| Formula | Space group | System | Functional | Result |
|---|---|---|---|---|
| Pd5B2 | C2/c | (110) surface, ending in half a plane of Pd over PdB | r2SCAN | outward relaxation of surface Pd atoms relative to the slab center -0.14 Å |
| Bi2OS2 | C2/m | (40-1) surface, ending in half a plane of Bi over S (out of OS), O (out of OS), half a plane of Bi and S | r2SCAN+rVV10 | outward relaxation of surface Bi atoms relative to the slab center -0.34 Å |
| (100)-oriented TiWCu surface | No. 129 | top layer half a plane of TiWCu, then TiWCu | r2SCAN | outward relaxation of surface Ti atoms relative to the slab center -0.12 Å; outward relaxation of surface W atoms relative to the slab center -0.17 Å; outward relaxation of surface Cu atoms relative to the slab center -0.11 Å |
| ZnAlAsSe | R3m | (11-20) surface, ending in ZnAlAsSe over ZnAlAsSe | r2SCAN | outward relaxation of surface Zn atoms relative to the slab center -0.47 Å; outward relaxation of surface Al atoms relative to the slab center -0.50 Å; outward relaxation of surface As atoms relative to the slab center 0.25 Å; outward relaxation of surface Se atoms relative to the slab center 0.11 Å |
| (0001)-oriented CaZn₂N₂ surface | No. 164 | top layer Zn, then N | r2SCAN | outward relaxation of surface Zn atoms relative to the slab center -0.06 Å |
| (110)-oriented spinel zinc aluminum selenide surface | - | top layer half a plane of Se, then half a plane of Al, half a plane of Se and ZnAlSe₂ | r2SCAN | outward relaxation of surface Se atoms relative to the slab center 0.22 Å |
| (100)-oriented Ba₂SrAs₄ surface | No. 43 | top layer As, then As and Ba₂Sr | r2SCAN+rVV10 | outward relaxation of surface As atoms relative to the slab center -2.19 Å |
| (001)-oriented Na₃GaB₄O₉ surface | No. 11 | top layer GaO, then 2 O | r2SCAN | outward relaxation of surface Ga atoms relative to the slab center -0.68 Å; outward relaxation of surface O atoms relative to the slab center -0.30 Å |
| (111̄)-oriented HfGe₂O₆ surface | No. 15 | top layer O, then Ge | r2SCAN | outward relaxation of surface O atoms relative to the slab center -0.12 Å |
| (0001)-oriented CaBi₂O₆ surface | No. 162 | top layer half a plane of Ca, then 3 O | r2SCAN | outward relaxation of surface Ca atoms relative to the slab center -0.59 Å |
| (0001)-oriented YHg₂ surface | No. 191 | top layer half a plane of Hg, then Y | r2SCAN | outward relaxation of surface Hg atoms relative to the slab center -0.32 Å |
| (010)-oriented HfMoO₄ surface | No. 12 | top layer O, then HfMoO₂ | r2SCAN+U | outward relaxation of surface O atoms relative to the slab center 0.00 Å |
| (110)-oriented alpha-zinc orthovanadate surface | - | top layer O, then half a plane of O and ZnVO | r2SCAN | outward relaxation of surface O atoms relative to the slab center 0.17 Å |
| Lu2CoAl3 | P63/mmc | (10-10) surface, ending in Lu2Al over 2 Al | r2SCAN | outward relaxation of surface Al atoms relative to the slab center 0.11 Å; outward relaxation of surface Lu atoms relative to the slab center -0.01 Å |
| (001)-oriented Cu₂ZnSiTe₂Se₂ surface | No. 5 | top layer half a plane of Zn, then Te | r2SCAN | outward relaxation of surface Zn atoms relative to the slab center -1.75 Å |
| Pd2Al | Pnma | (001) surface, ending in Pd over Al | r2SCAN | outward relaxation of surface Pd atoms relative to the slab center -0.13 Å |